Calculated properties

formula  symmetry  system  experimental value  functional  remark  result
carbon diselenide  No. 62  at p = 2 GPa  -  rVV10  -  mean atomic volume 25 Å^3/atom
Pd2Pt5In  No. 139  -  -  LDA+SOC  -  mean atomic volume 15 Å^3/atom
VGe  No. 198  -  -  r2SCAN  -  B0 168 GPa
Pd5SnAs2  Immm  -  -  r2SCAN  -  average DOS within approximately ±0.2 eV of the Fermi level 0.472 states/eV per atom
MoVS4  No. 12  -  -  vdW-DF2  -  average DOS within approximately ±0.4 eV of the Fermi level 0.595 states/eV per atom
Cs2MnF5  P4/mmm  -  -  PBEsol  not the ground state; doubtful: the gap is so narrow that the bands may be inverted  effective mass of electrons 3.40 m0
UWB4  Cmmm  -  -  PET-OMat-S (machine-learned potential)  -  mean atomic volume 10 Å^3/atom
C4H5IN2O  P-1  -  -  r²SCAN+D3(BJ)  doubtful  effective mass of electrons 1.45 m0
CoNb5Si2  No. 115  -  -  MS0  -  average DOS within approximately ±0.2 eV of the Fermi level 0.636 states/eV per atom
SnIn4Au3  No. 99  -  -  rSCAN  doubtful: it includes the strain energy of another functional's geometry  formation energy from the elements -0.1 eV atom⁻¹
AlGa2NiCu2Ti3  No. 38  -  -  PBEsol  -  average DOS within approximately ±0.2 eV of the Fermi level 0.646 states/eV per atom
NiCoFe5  No. 8  biaxially strained by -4.5% in the (100) plane  -  GAM  -  average DOS within approximately ±0.2 eV of the Fermi level 0.778 states/eV per atom; spin polarization near EF -65.99 %; highest spin moment of any atom 2.894 μ_B; strain energy Es 41.02 meV per atom; average in-plane stress (tensile positive) -10.75 GPa
stannite-type HgCu2SiTe4  -  at p = 2 GPa  -  HSE06  -  mean atomic volume 27 Å^3/atom
Bi3Ca7O2  No. 139  biaxially strained by +1.6% in the (001) plane  -  PET-OMat-S (machine-learned potential)  -  strain energy Es 3.047 meV per atom; average in-plane stress (tensile positive) 1.144 GPa
ZnAg2Zr2F14  No. 12  -  -  SevenNet-l3i5 (machine-learned potential)  -  formation energy from the elements -2.7 eV atom⁻¹
Ag5Al6  Immm  at 3 GPa  -  PBEsol  -  longest Al–X distance (X = first-shell neighbor) 3.191 Å; volume change -3.089 %
Ga3Co6Fe  No. 11  -  -  HSE06  -  average DOS within approximately ±0.4 eV of the Fermi level 0.285 states/eV per atom; spin polarization near EF -15.59 %; highest spin moment of any atom 3.260 μ_B
Na2ThSb2  P-3m1  -  -  r2SCAN  -  C33 52.78 GPa; C44 22.47 GPa; Hill-averaged Poisson ratio 0.256; polycrystalline longitudinal elastic wave velocity vl 3.507 km s⁻¹; aggregate shear-wave velocity VS 2.009 km s⁻¹; Debye temperature from elastic constants 209.8 K
MnCoFe  No. 62  -  -  HSE12s  -  average DOS within approximately ±0.4 eV of the Fermi level 0.590 states/eV per atom
CsClF2  R-3m  -  -  HSE06  doubtful: it relaxed to a cell whose proportions differ from the given one's by over 8%  effective mass of electrons 1.12 m0
TiRh2Al5  Cm  on the lattice of TiNi2Al5  -  optB88-vdW  -  average DOS within approximately ±0.2 eV of the Fermi level 0.531 states/eV per atom
Cu2SmLiP2  No. 164  -  -  PBEsol  -  formation energy from the elements -0.8 eV atom⁻¹
D022 Pt3V  -  FM state  Pt3V (phase not stated): ordered moment 1 μB (for V, 1.7 K, atomically ordered)  PBEsol  -  average DOS within approximately ±0.4 eV of the Fermi level 0.950 states/eV per atom; spin polarization near EF 17.29 %; highest spin moment of any atom 0.506 μ_B
SnNiN2  No. 122  -  -  r2SCAN  -  average DOS within approximately ±0.2 eV of the Fermi level 0.638 states/eV per atom
AuV4  No. 69  in the Ta4Au lattice  -  r2SCAN  -  avg. NN distance rNN 2.641 Å; ⟨dNN⟩ (V site, 14-fold coordination) 3.007 Å
SnWSSe2Te  No. 156  -  -  HSE06  -  average DOS within approximately ±0.4 eV of the Fermi level 0.150 states/eV per atom
TiSc3O  No. 221  -  -  SCAN  not the ground state  formation energy from the elements -1.3 eV atom⁻¹
IrPd2Ge4  P-1  -  -  LDA  -  average DOS within approximately ±0.2 eV of the Fermi level 0.332 states/eV per atom
ordered Mo0.5W0.5Ir2Si  No. 123  -  -  r2SCAN  -  ρ_calc 16.51 g/cm³; avg. NN distance rNN 2.563 Å; unit cell dimension a 3.969 Å; c-axis length 7.055 Å; ⟨dNN⟩ (Si site, 12-fold coordination) 2.590 Å
TaMoTiC3  No. 5  -  -  HSE06  -  computed band gap Eg 0.0 eV
MoTl2Br5I  No. 107  -  -  mBEEF  -  computed band gap Eg 0.0 eV
Al3PtNi2  No. 156  biaxially strained by +1% in the (10-10) plane  -  r²SCAN+SOC  -  average DOS within approximately ±0.2 eV of the Fermi level 0.466 states/eV per atom